non-crystalline In-Ga oxide of metal composition In:Ga = 1:5, O atom (bonded to 3 Ga; 3.26 Å from the defect) at an O vacancy (charge +2; the missing O was bonded to 3 Ga; nearest metals Ga at 1.8 Å, Ga at 2.0 Å, Ga at 2.3 Å, Ga at 2.5 Å and Ga at 3.2 Å) | r2SCAN meta-GGA (remark: such values missed their lab check; a learned potential made the glass; includes a lasting rearrangement of the glass) | ¹⁷O NMR quadrupolar coupling parameter C_Q: 6.44 MHz | electric-field-gradient (EFG) asymmetry η: 0.29
amorphous In-Zn oxide (In:Zn = 1:5), O atom (bonded to 4 Zn; 2.54 Å from the defect) at an O vacancy (charge +2; the missing O was bonded to 2 In and 2 Zn; nearest metals Zn at 2.0 Å, In at 2.4 Å, Zn at 2.6 Å, In at 2.9 Å and Zn at 3.3 Å) | r2SCAN meta-GGA (remark: such values missed their lab check; a learned potential made the glass) | ¹⁷O NMR quadrupolar coupling parameter C_Q: 2.17 MHz | electric-field-gradient (EFG) asymmetry η: 0.42
amorphous multicomponent oxide with In, Ga and Zn cations in a mole ratio of 2:3:1, O atom (bonded to 2 In and 1 Ga; 3.14 Å from the defect) at an O vacancy (charge +2; the missing O was bonded to 1 In and 2 Ga; nearest metals Ga at 2.0 Å, In at 2.0 Å, Ga at 3.0 Å, Ga at 3.1 Å and Ga at 3.5 Å) | LAK on r2SCAN geometries (remark: such values missed their lab check; a learned potential made the glass) | ¹⁷O NMR quadrupolar coupling parameter C_Q: 4.26 MHz
amorphous multicomponent oxide with In, Ga and Zn cations in a mole ratio of 1:4:1, O atom (bonded to 3 Ga; 2.37 Å from the defect) at an O vacancy holding two H (charge +2; as one H on metal and a hydroxyl; the missing O was bonded to 1 In, 1 Ga and 2 Zn; nearest metals Zn at 1.9 Å, Zn at 2.0 Å, Ga at 2.2 Å, In at 2.4 Å and Ga at 3.5 Å) | r2SCAN meta-GGA (remark: such values missed their lab check; a learned potential made the glass; the structure isn't a minimum in HSE06) | ¹⁷O NMR quadrupolar coupling parameter C_Q: 6.13 MHz | electric-field-gradient (EFG) asymmetry η: 0.57